Computed values

According to r2SCAN, Ag3Zn5(110) in No. 65 (terminated by half a layer of AgZn, with Ag beneath) has an outer atoms move out from slab middle (Ag) of -0.32 Å and an outer atoms move out from slab middle (Zn) of -0.38 Å.
According to r2SCAN+rVV10 with HSE06 band edges, Si at the Ga position in Cu2Ga2Te3S in No. 5 has a transition level above valence band (+1/0) of 1.26 eV, a transition level below conduction band (+1/0) of 0.22 eV, a transition level above valence band (0/-1) of 1.29 eV and a transition level below conduction band (0/-1) of 0.19 eV.
According to HSE06, a random alloy of Sr4Ir0.75Pd0.25O6 in No. 167 has a calculated band gap of 1.49 eV.
At the HSE06 level, interstitial Ga in β-Ga2O3 in C2/m shows a metastable transition level above valence band (+3/+2) of 3.62 eV, a metastable transition level below conduction band (+3/+2) of 0.56 eV, a metastable transition level above valence band (+2/+1) of 3.51 eV and a metastable transition level below conduction band (+2/+1) of 0.67 eV.
According to r2SCAN with HSE06 band edges, interstitial La in La3YO6 in Ia-3 (remark: further charges may be stable) has a unpaired electrons (charge +3) of 0.00 and a unpaired electrons (charge +2) of 1.
According to r2SCAN with HSE06 band edges, the Ta vacancy in Mg2TaN3 in No. 12 (in the growth that favours it most) has a formation energy with Fermi level in mid gap of 6.32 eV.
According to HSE06, the (100) surface of C3H12Li2N6O7S in C2/c (ending in H over O, from the bulk band edges) has an ionization potential of 7.28 eV.
According to r2SCAN with HSE06 band edges, the Zn vacancy in Sr3ZnPtO6 in No. 167 (remark: further charges may be stable) has a transition level above valence band (-1/-2) of 1.42 eV and a transition level below conduction band (-1/-2) of 2.98 eV.